Computed values

When the MoTa(110) surface [I4/mmm] (4.8 Å thick layer) is calculated with r²SCAN+SOC (remark: doubtful: it includes the strain energy of another functional's geometry), the surface energy σ is 3.32 J/m2. When the (010) surface of RuRh2Co2Al5 [Cm] (8.2 Å film) is calculated with PET-OMat-S (machine-learned potential), the surface energy σ is 2.06 J/m2. When the PdLiH(110) surface [P4/mmm] (3.9 Å thick layer) is calculated with PET-MAD-S 1.6 (machine-learned potential), the surface energy σ is 1.01 J/m2. We ran SevenNet-l3i5 (machine-learned potential) on the Ga2WHf2(100) surface [P4/mbm] (3.4 Å thick layer) and found that its surface energy σ is 1.98 J/m2. When the Ga2CuPd3(010) surface [Ibam] (19.7 Å thick layer) is calculated with HSE06 (remark: doubtful: it includes the strain energy of another functional's geometry), the surface energy σ is 1.12 J/m2. We ran MACE-MPA-0 (machine-learned potential) on the Ru5Ta(10-10) surface [P-62m] (4.1 Å thick layer) and found that its surface energy σ is 2.70 J/m2. We ran HSE06 on the ZnPt2ScLa(100) surface [I-4m2] (6.1 Å thick layer) (remark: doubtful: it includes the strain energy of another functional's geometry) and found that its surface energy σ is 1.19 J/m2. We ran LDA on the (100) facet of CuInTe2 (copper indium telluride) [Pmn21] (4.4 Å thick layer) (remark: doubtful: it includes the strain energy of another functional's geometry) and found that its surface energy σ is 0.36 J/m2.